With harmonic transition-state theory on rev-vdW-DF2, we obtain for the reaction Ti(CH3)2Cp2* → Ti(cyclo[CCHCHCHCH])(CH3)2(Cp)* + H* on Al-terminated Al3Ti(110) (remark: this method missed its lab check on barriers; it probably has a faster way to split) a log10 of the forward rate constant in s⁻¹ (200 °C) of 1.7, a log10 of the forward rate constant in s⁻¹ (300 °C) of 3.6, a log10 of the forward rate constant in s⁻¹ (400 °C) of 4.9, a log10 of the backward rate constant in s⁻¹ (300 °C, per site at unit coverages) of 3.2 and a log10 of the reaction probability per collision from the gas (300 °C) of -8.5.
With harmonic transition-state theory on RPBE//rev-vdW-DF2, we obtain for the reaction Al(N(CH3)2)(C2H5)2* → Al(N(CH3)2)(C2H5)* + C2H5* on Al-terminated Al3Ta(110) (remark: no saddle was found on the path) a log10 of the forward rate constant in s⁻¹ (200 °C) of 13.0, a log10 of the forward rate constant in s⁻¹ (300 °C) of 13.1, a log10 of the forward rate constant in s⁻¹ (400 °C) of 13.1, a log10 of the backward rate constant in s⁻¹ (300 °C, per site at unit coverages) of 9.7 and a log10 of the reaction probability per collision from the gas (300 °C) of -2.6.
Calculations on the reaction Ta(HN(CH3)2)(N(CH3)2)3(NH)* → Ta(N(CH3)2)3(NH)* + HN(CH3)2* on N-terminated ε-TaN(10-11) with harmonic transition-state theory on RPBE//rev-vdW-DF2 yield a log10 of the forward rate constant in s⁻¹ (200 °C) of 10.8, a log10 of the forward rate constant in s⁻¹ (300 °C) of 11.2, a log10 of the forward rate constant in s⁻¹ (400 °C) of 11.4 and a log10 of the backward rate constant in s⁻¹ (300 °C, per site at unit coverages) of -12.9.
With harmonic transition-state theory on optB88-vdW//rev-vdW-DF2, we obtain for the splitting of surface-bound MoO(NH₃) into surface-bound MoO(NH₂) and one hydrogen adatom on the (001) face of beta-Mo₂N terminated by molybdenum and nitrogen (remark: the same calculation in rev-vdW-DF2 missed its lab check on barriers) a log10 of the forward rate constant in s⁻¹ (200 °C) of 8.6, a log10 of the forward rate constant in s⁻¹ (300 °C) of 9.2, a log10 of the forward rate constant in s⁻¹ (400 °C) of 9.7 and a log10 of the backward rate constant in s⁻¹ (300 °C, per site at unit coverages) of -1.6.
With harmonic transition-state theory on optB88-vdW//rev-vdW-DF2, we obtain for the AlH(CH₃)Br* → AlHBr* + CH₃* step on the Al-terminated (110) facet of γ-TiAl (remark: the same calculation in rev-vdW-DF2 missed its lab check on barriers) a log10 of the forward rate constant in s⁻¹ (200 °C) of 8.0, a log10 of the forward rate constant in s⁻¹ (300 °C) of 8.8, a log10 of the forward rate constant in s⁻¹ (400 °C) of 9.3, a log10 of the backward rate constant in s⁻¹ (300 °C, per site at unit coverages) of 11.4 and a log10 of the reaction probability per collision from the gas (300 °C) of 0.0.
With harmonic transition-state theory on RPBE//rev-vdW-DF2, we obtain for the elementary step CF₃CHO* + * → CF₃CO* + H* on Ir(211) a log10 of the forward rate constant in s⁻¹ (200 °C) of 11.3, a log10 of the forward rate constant in s⁻¹ (300 °C) of 11.7, a log10 of the forward rate constant in s⁻¹ (400 °C) of 11.9, a log10 of the backward rate constant in s⁻¹ (300 °C, per site at unit coverages) of 4.9 and a log10 of the reaction probability per collision from the gas (300 °C) of 0.0.
Calculations on O abstraction from HCOOH* to give CHOH* and O* on Mo(110) bearing 1.7 PhEt per nm² (1.75 nm² cell, PhEt: ethylbenzene) with harmonic transition-state theory on optB88-vdW//rev-vdW-DF2 (remark: the same calculation in rev-vdW-DF2 missed its lab check on clean surfaces' barriers; the search may have missed a lower arrangement of the layer) yield a log10 of the forward rate constant in s⁻¹ (200 °C) of 7.9, a log10 of the forward rate constant in s⁻¹ (300 °C) of 8.8, a log10 of the forward rate constant in s⁻¹ (400 °C) of 9.5 and a log10 of the backward rate constant in s⁻¹ (300 °C, per site at unit coverages) of -1.3.
With harmonic transition-state theory on optB88-vdW//rev-vdW-DF2, we obtain for CH₂CC* dissociation to CHCC* + H* on Si-terminated PtSi(011) (cell axes ordered b < a < c) (remark: the same calculation in rev-vdW-DF2 missed its lab check on barriers; the barrier may be too low, as DFT didn't follow the whole path) a log10 of the forward rate constant in s⁻¹ (200 °C) of -4.3, a log10 of the forward rate constant in s⁻¹ (300 °C) of -1.3, a log10 of the forward rate constant in s⁻¹ (400 °C) of 0.8 and a log10 of the backward rate constant in s⁻¹ (300 °C, per site at unit coverages) of 3.9.
Calculations on MoBr₄* dissociation to MoBr₃* and Br* on Mo/Si-terminated t-MoSi₂(110) with harmonic transition-state theory on optB88-vdW//rev-vdW-DF2 (remark: the same calculation in rev-vdW-DF2 missed its lab check on barriers) yield a log10 of the forward rate constant in s⁻¹ (200 °C) of 7.9, a log10 of the forward rate constant in s⁻¹ (300 °C) of 8.8, a log10 of the forward rate constant in s⁻¹ (400 °C) of 9.4, a log10 of the backward rate constant in s⁻¹ (300 °C, per site at unit coverages) of 10.8 and a log10 of the reaction probability per collision from the gas (300 °C) of 0.0.
Calculations on *SiI₂ → *SiI + *I on TaSi₂(101̄2) (Si-terminated) with harmonic transition-state theory on r2SCAN+rVV10//rev-vdW-DF2 (remark: the same calculation in rev-vdW-DF2 missed its lab check on barriers) yield a log10 of the forward rate constant in s⁻¹ (200 °C) of 12.4, a log10 of the forward rate constant in s⁻¹ (300 °C) of 12.5, a log10 of the forward rate constant in s⁻¹ (400 °C) of 12.5 and a log10 of the reaction probability per collision from the gas (300 °C) of 0.0.
With harmonic transition-state theory on RPBE//rev-vdW-DF2, we obtain for SiIOC(CH₃)(CHC(CH₃)(O))* → acac* + SiI* on the Ru/Si-terminated (110) surface of CsCl-type RuSi (acac: acetylacetonate) a log10 of the forward rate constant in s⁻¹ (200 °C) of 4.1, a log10 of the forward rate constant in s⁻¹ (300 °C) of 5.4, a log10 of the forward rate constant in s⁻¹ (400 °C) of 6.4 and a log10 of the backward rate constant in s⁻¹ (300 °C, per site at unit coverages) of 8.1.
Calculations on BN_ad → B_ad + N_ad on RhSi(011) (MnP-type, Si-terminated, axes b < a < c) with harmonic transition-state theory on rev-vdW-DF2 (remark: this method missed its lab check on barriers) yield a log10 of the forward rate constant in s⁻¹ (200 °C) of -16.4, a log10 of the forward rate constant in s⁻¹ (300 °C) of -11.3, a log10 of the forward rate constant in s⁻¹ (400 °C) of -7.7 and a log10 of the backward rate constant in s⁻¹ (300 °C, per site at unit coverages) of 7.0.